KSi3AsSe5 (space group P1); r²SCAN; theoretical band gap 1.99 eV
Pb5TlBa2 (space group Amm2), spin-unpolarized; r2SCAN+rVV10; density 9.47 g/cm³; cohesive energy 3.28 eV/atom; states at Fermi level 0.58 per eV per atom
Ba4As2Te (space group Fd-3m); r²SCAN; density 4.00 g/cm³; energy above competing phases 76 meV/atom; cohesive energy 3.80 eV/atom
Ag3LiO2 (space group Ibam); PBE; net magnetic moment 0.00 μB per atom
Mn5Ni2O12 (space group P-1); PBE; density 5.07 g/cm³
PtLiCs (space group P4/nmm); r²SCAN; density 6.88 g/cm³; energy above competing phases 202 meV/atom; cohesive energy 2.87 eV/atom
iridium tetrafluoride (space group Fdd2); PBE; volume 13.9 Å³ per atom
ReMnSr2O6 double perovskite; r²SCAN; formation energy -2.50 eV per atom